Simulation summary

Within r2SCAN+U, monoclinic Sc11W12SbO48 (P2/m) (remark: the magnetic order is undecided) is found to have a largest site-resolved magnetic moment of 0.45 μB, a magnetization of 0.16 T and a ferromagnetic stabilization energy relative to the lowest competing magnetic order of -2 meV per magnetic atom.
LiInCr4S8 (F-43m) was studied in r2SCAN+U, where its largest site-resolved magnetic moment equals 2.85 μB, its magnetization equals 0.53 T and its ferromagnetic stabilization energy relative to the lowest competing magnetic order equals 7 meV per magnetic atom.
Within r2SCAN, tetragonal KNaGdNbO5 (P4/nmm) (remark: the magnetic order is undecided) is found to have a largest site-resolved magnetic moment of 6.90 μB, a magnetization of 0.62 T and a ferromagnetic stabilization energy relative to the lowest competing magnetic order of 0.0 meV per magnetic atom.
orthorhombic VCr2C2 (Cmcm) was studied in r2SCAN+rVV10, where its largest site-resolved magnetic moment equals 1.77 μB, its magnetization equals 0.00 T, its abs(P(EF)) equals 0.00 % and its ferromagnetic stabilization energy relative to the lowest competing magnetic order equals -99 meV per magnetic atom.